First-principles data

Compound; Space group; System; Method; Remark; Equilibrium activation energy of diffusion by Al vacancies, from its most stable site (Au-rich) [eV]; Equilibrium activation energy of diffusion by Al vacancies, from its most stable site (Al-rich) [eV]
AuAl₂; Fm3̄m; W impurity, rich limits set by the pure elements or spontaneous vacancies, ignoring other compounds; RPBE on r²SCAN geometries; the same calculation in r2SCAN missed its lab check; 2.04; 3.94